Calculated properties

harmonic transition-state theory on optB88-vdW//rev-vdW-DF2 gives the elementary step N2H4* → NH2NH* + H* on NH-covered Mo(321) with 12.6 preadsorbed NH per nm² (slab cell with a surface area of 1.11 nm²) (remark: the same calculation in rev-vdW-DF2 missed its lab check on clean surfaces' barriers; any barrier to entering the layer is left out) a log10 of the reaction probability per collision from the gas (300 °C, if the layer doesn't block it) of 0.0. harmonic transition-state theory on rev-vdW-DF2 predicts that the reaction SiH3N(CH3)2* → N(CH3)2* + SiH3* on Si-terminated PtSi(011) (axes b < a < c) precovered with 3.8 CH2CHCH2 per nm² (slab cell with a surface area of 1.58 nm²) (remark: this method missed its lab check on clean surfaces' barriers; any barrier to entering the layer is left out; may be too fast, as any rise to the separated fragments isn't counted) has a log10 of the reaction probability per collision from the gas (300 °C, if the layer doesn't block it) of -6.2. harmonic transition-state theory on RPBE//rev-vdW-DF2 gives SiH2Cl2* → SiH2Cl* + Cl* on Rh(100) (remark: it probably has a faster way to split; no saddle was found on the path; a reactant or product has no intact minimum; further bonds break past the saddle) a log10 of the reaction probability per collision from the gas (300 °C) of -6.6. harmonic transition-state theory on r²SCAN+rVV10//rev-vdW-DF2 predicts that the reaction Ru(CH2CHCHCH2)(PhEt)* → Ru(cyclo[C(CHCH3)CHCHCHCHCH])(CH2CHCHCH2)* + H* on Ru(0001) precovered with 7.5 CO per nm² (1.59 nm² cell, PhEt: ethylbenzene) (remark: the same calculation in rev-vdW-DF2 missed its lab check on clean surfaces' barriers; may be too fast, as any rise to the separated fragments isn't counted) has a log10 of the reaction probability per collision from the gas (300 °C, if the layer doesn't block it) of 0.0. harmonic transition-state theory on r²SCAN+rVV10//rev-vdW-DF2 predicts that the reaction Ir(cod)(Cp)* → Ir(cyclo[CCHCHCHCH])(cod)* + H* on Ir(111) precovered with 1.2 (Cp) per nm² (1.61 nm² cell, cod: 1,5-cyclooctadiene) (remark: the same calculation in rev-vdW-DF2 missed its lab check on clean surfaces' barriers; any barrier to entering the layer is left out; may be too fast, as any rise to the separated fragments isn't counted) has a log10 of the reaction probability per collision from the gas (300 °C, if the layer doesn't block it) of 0.0. harmonic transition-state theory on RPBE//rev-vdW-DF2 predicts that the reaction Ni(iPr-amd)2* → Ni(iPr-amd)* + iPr-amd* on Ni/Si-terminated NiSi(111) precovered with 0.6 iPr-amd per nm² (1.54 nm² cell, iPr-amd: N,N'-diisopropylacetamidinate) (remark: the surface itself rearranges; the layer rearranges into a higher form than its reference, and a lower one may exist; DFT didn't follow the whole path; may be too fast, as any rise to the separated fragments isn't counted) has a log10 of the reaction probability per collision from the gas (300 °C, if the layer doesn't block it) of -35.8. harmonic transition-state theory on rev-vdW-DF2 predicts that the reaction SiH2Cl2* → SiHCl2* + H* on Si-terminated C54-TiSi2(111) precovered with 5.9 I per nm² (1.36 nm² cell) (remark: this method missed its lab check on clean surfaces' barriers; the layer has a lower arrangement that the search missed; the surface itself rearranges; counts from the reactant's rearranged layer; the top may be too high, as its layer is in a higher form than the reactant's) has a log10 of the reaction probability per collision from the gas (300 °C, if the layer doesn't block it) of -10.9. harmonic transition-state theory on optB88-vdW//rev-vdW-DF2 predicts that the reaction AlCl3* → AlCl2* + Cl* on Al-terminated θ-CuAl2(001) precovered with 2.2 hfac per nm² (1.83 nm² cell, hfac: hexafluoroacetylacetonate) (remark: the same calculation in rev-vdW-DF2 missed its lab check on clean surfaces' barriers; the surface itself rearranges; counts from the reactant's rearranged layer; the search may have missed a lower arrangement of the layer; may be too fast, as any rise to the separated fragments isn't counted) has a log10 of the reaction probability per collision from the gas (300 °C, if the layer doesn't block it) of 0.0.